DFT results

transition-state theory on rev-vdW-DF2//r2SCAN+rVV10 gives the reaction H* + H* → H2(g) (recombinative desorption) at the two atoms of one dimer (Si-H and Si-H) on H-passivated Si₀.₂₅Ge₀.₇₅(001)-(2×1) strained to the Si lattice constant (−3.0%) (in-plane supercell area 2.36 nm²) (remark: r2SCAN+rVV10 missed its lab check on barriers; one random arrangement of the alloy) a log10 of the rate constant in s⁻¹ at 300 °C of -7.5, a log10 of the rate constant in s⁻¹ at 400 °C of -4.4 and a log10 of the rate constant in s⁻¹ at 500 °C of -2.1.
ωB97M-V//PBE0-D3(BJ) predicts that the gas-phase reaction SeH(nPr) → SeH + nPr has a BDE at 298 K of 258.0 kJ/mol, a ΔG (298 K, 1 bar) of 211 kJ/mol, a ΔG (500 K, 1 bar) of 179 kJ/mol and a ΔG (700 K, 1 bar) of 147 kJ/mol.
hybrid DFT (HSE06) predicts that N on O's site with added H near the interface of amorphous Al2O3 on bixbyite In2O3(001) (7.2 Å into the bixbyite In2O3 from interface 1) (remark: one site in one model; a metastable level; the passivant doesn't stay bonded at the defect; an unsure charge correction; this method missed its lab check) has a thermodynamic charge transition level ε(+4/+3) above the valence-band maximum of bixbyite In₂O₃ of 1.33 eV.
PBEsol on r2SCAN geometries predicts that the Pt(Ti) defect in cubic TiC in Fm3̄m (element-rich limits at μ_i = μ_i(pure element) or where a vacancy formation energy reaches zero, other compounds neglected) (remark: not checked against measurements) has a dissolution energy of Pt from bulk Pt (Ti-rich) of 3.35 eV and a dissolution energy of Pt from bulk Pt (C-rich) of 2.68 eV.
DFT (r2SCAN) predicts that an O atom (bonded to 2 Ga and 1 Zn; 3.46 Å from the defect) at interstitial H (charge +1; as a hydroxyl; nearest metals Ga at 2.4 Å, Ga at 2.5 Å, Ga at 2.5 Å, Ga at 2.6 Å and Zn at 2.8 Å) in reduced-density amorphous InGaZnO₄ (ρ = 5.24 g cm⁻³) (remark: not checked against measurements; a learned potential made the glass; without the cell's charged background, about 0.2 eV higher per unit of positive charge; with the core hole its sign may differ) has an O 1s XPS binding energy shift (initial-state approximation) referenced to the mean of all O sites in the defect-free film of 0.10 eV and an initial-state ΔBE(O 1s) vs. the same atom without the defect of 0.06 eV.
PBE0-D3(BJ)//ωB97X-D3(BJ) gives the gas-phase dissociation Ca(O2CH)2 → Ca(O2CH) + O2CH (remark: not checked against measurements) a BDE at 0 K of 5.57 eV.
hybrid DFT (HSE06) gives Y,Ti-codoped polar orthorhombic (Pca2_1) HfO₂ with Y on 12.5% and Ti on 6.25% of the cation sites and compensating vacancies on 3.12% of the O sites (zero pressure, one Hf₂₆Y₄Ti₂O₆₂ SQS) (remark: the polar phase is strongly distorted) a mean static dielectric constant at fixed strain of 22.9, a static dielectric constant for E ∥ a (long axis), clamped cell of 19.6, an ε_22^S (static) of 23.5 and an ε_33^S (static, polar axis c) of 25.4.
r2SCAN-D4//ωB97X-D3(BJ) predicts that F atom elimination from BF₂(OH) upon gas-phase electron capture to leave the BF(OH)⁻ anion (remark: not checked against measurements) has an E_th (thermochemical, 0 K) of 6.54 eV.
hybrid DFT (HSE06) predicts that O interstitial near the amorphous SiO₂/amorphous InGaZnO₄ interface (0.4 Å into the amorphous InGaZnO4 from interface 2, bonded to 1 O + 1 Si at charge +1, bonded to 1 Si + 1 Zn at charge -2) (remark: one site in one model; the glass itself may hold the carrier; the defect moves or rebonds away from this site; this method missed its lab check; includes rebonding) has a vertical defect level above the valence band edge of amorphous InGaZnO₄, charge state +1 to 0 of 3.07 eV, a lattice relaxation energy following the vertical +1 → 0 transition of 2.33 eV and a configuration coordinate displacement ΔQ for the +1/0 transition of 15.5 amu^½ Å.
ωB97M-V//ωB97X-D3(BJ) gives gaseous Zr(NMe2)(OH) (name: (dimethylamido)(hydroxo)zirconium) (remark: a ground state's spin is unsure; spin-contaminated) a relative electronic energy of the triplet (singlet = 0) of 0.11 eV.
r2SCAN-D4//ωB97X-D3(BJ) predicts that gaseous Mo(O)Me⁻ (triplet, anion of: methyloxomolybdenum) (remark: a ground state's spin is unsure) has a ΔE_el(triplet → quintet) of -0.16 eV.
ωB97X-D3(BJ) predicts that gaseous SO2F (name: fluorodioxosulfur) has a centre-to-ligand S–O distance of 1.433 Å, a S–F distance of 1.584 Å, a F–S–O valence angle of 107 ° and an O-S-O bond angle of 123 °.
r2SCAN ΔSCF predicts that the F(O)–C(Si) center in quartz (SiO₂) in P3₂21 (charge +1, atom: F with 1 Si at 1.60 Å, part of the defect) (remark: such values missed their lab check, which had only other elements) has a F 1s binding energy minus that of fluorine substituting for oxygen in charge state +1 of -2.79 eV, a F 1s BE shift due to initial-state effects, relative to the F-on-O defect at q = +1 of -3.01 eV and a final-state contribution to the F 1s core-level shift relative to F on the O site in charge state +1 of 0.22 eV.
RPBE//rev-vdW-DF2 gives CH₃CHC adsorbed on the (131) surface of C54-phase TiSi₂ with mixed Si/Ti termination (lattice parameters a < b < c) (remark: the same calculation in rev-vdW-DF2 missed its lab check) a formation energy w.r.t. CH₄(g) + H₂(g) of 3.17 eV.
rev-vdW-DF2//r2SCAN+rVV10 predicts that the reaction Mo(NMe2)4 → Mo(NMe2)3* + NMe2* (Mo(NMe2)4 = tetrakis(dimethylamido)molybdenum) on Ru (0001), bare (in-plane cell area 1.01 nm²) (remark: not checked against measurements) has a reaction energy to the adsorbed products, relative to the separated reactants of -4.57 eV.
hybrid DFT (HSE06) gives the Oᵢ–B(C) center in 4H-SiC in P6₃mc (4H polytype, charge 0, spin 1/2, on the hexagonal site of C, about Cs symmetry, nucleus: B with 1 O at 1.40 Å and 3 Si at 1.89 to 2.09 Å, part of the defect and with the most spin) (remark: this charge is never the stable one; in a test radical the isotropic part was over 25% off the all-electron value) a smallest-magnitude ¹¹B A-tensor principal component of -3.43 MHz, a middle ¹¹B hyperfine tensor eigenvalue (ordered by magnitude) of -4.73 MHz, a largest-magnitude principal value of A(¹¹B) of 86.0 MHz and a core spin-polarisation contribution to the ¹¹B Fermi contact term of -38.9 MHz.
PBEsol ΔSCF on r2SCAN+rVV10 geometries predicts that a Si atom (in C3H9Si; bonded to 3 C, and to Si of the surface) of the adsorbed product of the step Si-H* + SiMe3(NMe2) → Si-SiMe3* + HNMe2 on Si(100)-(2×1) with the dangling bond of every dimer atom saturated by one H (areal coverage of 0.85 per square nanometer) (remark: its lab check passed, but had no case like this; the product may have lower forms) has a Si 2p3/2 binding energy (referenced to the vacuum level of the adsorbate-free surface, calibrated to one measured line) of 104.53 eV and a Si 2p3/2 relative binding energy (substrate line set to zero) of 0.54 eV.
HSE06 on r2SCAN geometries gives an In atom (neighbours O at 2.11, 2.14, 2.18, 2.23 and 2.32 Å; nearest metal Zn at 3.03 Å; 4.65 Å from the defect) at an O vacancy (charge +1; the missing O was bonded to 2 In and 1 Zn; nearest metals In at 1.9 Å, In at 2.0 Å, Zn at 2.1 Å, Zn at 3.4 Å and Zn at 3.4 Å) in amorphous ternary oxide containing indium and zinc in a mole ratio of 1 to 1 (remark: a learned potential made the glass; it may ionize in a larger cell; this form is never the stable one in HSE06) a s-projected atomic spin population (PAW sphere) of 0.006 electrons, an atomic p spin population (PAW sphere) of 0.003 electrons and a d-orbital spin population in the atom's PAW sphere of 0.000 electrons.
rev-vdW-DF2 predicts that HexSH adsorbed on bare θ-TaN(0001), ending in Ta (coverage 1.12 per nm², reacted: split into C6H13S (on Ta) and H (on Ta), 1 S-H bond opened) (remark: the same calculation in r2SCAN+rVV10 missed its lab check; the surface is metastable, as it has a lower form; other products may be lower) has a reactive adsorption energy relative to the gas-phase molecule (negative = exothermic) of -4.74 eV.
PBEsol + Boltzmann transport with electron-phonon scattering predicts that TiRe in Pm-3m (remark: the same calculation in r2SCAN missed its lab check) has a resistivity due to electron-phonon scattering at 295 K of 5.33 uOhm cm and an electron mean free path λ at 295 K, from the ρλ product and the phonon-limited resistivity of 11.6 nm.
PBEsol ΔSCF on r2SCAN+rVV10 geometries gives a surface Ir atom (bonded to 9 Ir, and to N of the adsorbate; 0.1 Å above the adsorbate-free surface's top heavy atom) beside intact adsorbed NH3 on bare (111)-oriented iridium surface (areal coverage of 0.98 per square nanometer) an E_B(Ir 4f7/2) (E_F = 0, calibrated to one experimental line) of 60.73 eV and an Ir 4f7/2 relative binding energy (substrate line set to zero) of -0.08 eV.
DFT (r2SCAN) predicts that wurtzite AlN with Zn on 16.7% of the cation sites and Ti on 16.7% of the cation sites ((0001) film at -2% biaxial strain, one quasi-random Al32Zn8Ti8N48 cell, single domain) (remark: not checked against measurements) has an e33 of 1.04 C/m², an e31 of -0.64 C/m², an e15 of -0.35 C/m² and a clamped-film piezoelectric coefficient e31,f of -1.01 C/m².
PBE0-D3(BJ)/SMD//B3LYP-D4 predicts that HCl-induced splitting of YF₂(H₂O)-OY(OH)₂(H₂O) (Y₂O₃ model cluster) at its Y–O bond under aqueous conditions (explicit solvation by 3 extra waters, 1 molar etchant in preassociated form, bond from metal to entering group formed first) (remark: this method missed its lab check; includes the metal's uptake of water; the metal may hold too few waters; forms with a further bridge, which can be much lower, were left out) has a Gibbs free energy of association of the separated reactants into the reactant complex at 25 °C of -118.5 kJ/mol, a first transition-state free energy referenced to the reactants at infinite separation (yttrium–chlorine bond formation, 25 °C) of -96.4 kJ/mol, a relative Gibbs energy ΔG of the intermediate (bond uncleaved, incoming non-water group bound to the metal, 25 °C, separated reactants as zero) of -106.4 kJ/mol and a relative Gibbs energy of the post-reaction complex (25 °C, separated reactants as zero) of -84.2 kJ/mol.
rev-vdW-DF2 on r2SCAN+rVV10 geometries predicts that the reaction Si-O + HBr → Si-Br + H-O of one molecule with one Si-O bond in methylated silica glass (SiCOH) with equal numbers of methyl groups and Si atoms (simulation cell Si₂₂C₂₂O₃₃H₆₆) (at one 1.64 Å bond picked for a low transition state, with the attacked Si bonded to O at 1.61, O at 1.64, O at 1.64 and C at 1.84 Å, and the leaving O to 2 Si at an angle of 127° to the bond) (remark: barely checked against measurements; the glass is a bond-switching model; probably about 0.2 eV too low, to judge by coupled cluster on molecules) has an E_TS (vs. free gas + empty glass) of 0.82 eV and an E_a (from the molecule's lowest state next to the bond) of 1.33 eV.
RPBE//rev-vdW-DF2 gives the elementary step CH₃C* + * → CH₂C* + H* on Rh(211) (remark: not checked against measurements) an energy of reaction with all species adsorbed separately of 0.29 eV.
r2SCAN-D4/SMD//B3LYP-D4 predicts that Ge–O bond scission in Ge(OH)F₂-OGe(OH)₃, a molecular model of GeO₂, via acidic hydrolysis with H₃O⁺ in water (1 M etchant, 3 more waters treated explicitly, associative channel) (remark: this method missed its lab check; probably too high, as the hydronium must stay beside the bond) has a Gibbs free energy of association of the separated reactants into the reactant complex at 25 °C of 22.2 kJ/mol, a first transition-state free energy referenced to the reactants at infinite separation (germanium–oxygen bond formation, 25 °C) of 36.8 kJ/mol, a ΔG for forming the first intermediate, an adduct, from the separate reactants at 25 °C of 13.1 kJ/mol, a Gibbs free energy change ΔG on going from the separated reactants to the second TS (Ge–O bond formation) at 25 °C of 46.6 kJ/mol, a Gibbs free energy of the second intermediate (adduct) relative to the separated reactants at 25 °C of 4.5 kJ/mol and a Gibbs free energy change for forming the third intermediate (adduct) from the isolated reactants at 25 °C of 10.4 kJ/mol.
hybrid DFT (HSE06) predicts that molecular O₂ at an interstitial site in a-In-Ga-O (In:Ga atomic ratio 1:1) (at a site beside a void where it rests at charge 0 as a triplet O2 molecule, with O bonded to In at 2.43 Å, and O bonded to In at 2.42 Å, Fermi level at the conduction band minimum, against O2 gas) (remark: a learned potential made the glass; not checked against measurements, and a related check on crystals missed; without dispersion; one site in one model) has an energy required to form the defect in charge state 0 of 1.89 eV, an energy required to form the defect in charge state -1 of 0.97 eV and an energy required to form the defect in charge state -2 of 0.81 eV.
ωB97M-V/SMD//B3LYP-D4 with no outer waters predicts that the aqueous conversion of [Ag(C2H8N2)(H2O)2]⁺ (roughly tetrahedral, singlet, ligand bound by 2 amine N) to [Ag(C2H8N2)(H2O)]⁺ (trigonal planar, singlet, ligand bound by 2 amine N) (balanced by liquid water; ligand, in any protonation state: ethylenediamine) (remark: not checked against measurements) has a standard Gibbs energy change (ΔG°, 25 °C) of -7.2 kJ/mol.
LAK with a full core hole on r2SCAN geometries predicts that the mean spectrum of 8 random O atoms in amorphous oxide with a metal composition of In:Ga:Zn = 1:3:6 (sample 2, generated by quenching, no defect introduced, smeared by 1 eV, energy axis anchored to the peak position measured for ZnO) (remark: not checked against measurements; a learned potential made the glass) has an oxygen K-shell absorption cross-section σ at the spectrum's only peak of 1.01 Mb.
r2SCAN+rVV10 gives an MFM capacitor at V = 0 (film: Pca21 Hf₀.₅Zr₀.₅O₂ (001), both electrodes: TiN (111) with Ti termination) (8 cation planes thick, ordered alloy, rock-salt TiN strained to fit the film, abrupt single-domain model, polarization counted from cubic fluorite, polarized from bottom to top, with one O vacancy between cation planes 7 and 8 from the bottom, on a site that is threefold in the bulk, one per 79 Å², neutral cell) (remark: not checked against measurements; the film became distorted at an interface) a distance of the closest zirconium atom from the vacancy site in the optimised geometry of 1.88 Å, a distance of the closest oxygen atom from the vacancy site in the optimised geometry of 2.43 Å and a distance of the closest hafnium atom from the vacancy site in the optimised geometry of 1.99 Å.
DD-r2SCAN predicts that the As(In) defect in bixbyite In₂O₃ in Ia3̄ (lowest formation energy configuration for each q) (remark: not checked against measurements) has a V_rel (q = +2, E_F = VBM) of -9.1 Å³, a relaxation volume for q = +2, E_F at the CBM of 2.3 Å³, a biaxial strain coefficient of the formation energy ((001) plane, tensile strain positive) in charge state +2, Fermi energy at the valence-band maximum of 105 meV/%, a minimum ∂E_form/∂ε over orientations, uniaxial tension along [110] with lateral relaxation, charge state +2, Fermi level at E_v of 5 meV/% and a maximum strain derivative of the defect formation energy over orientations, uniaxial tension along [110], charge state +2, Fermi level at the VBM of 67 meV/%.
PBE0-D3(BJ)//ωB97X-D3(BJ) gives the gas-phase dissociative ionization e⁻ + CI3 → CI2 + I⁺ + 2 e⁻ (remark: not checked against measurements) an E_th (thermochemical, 0 K) of 12.45 eV.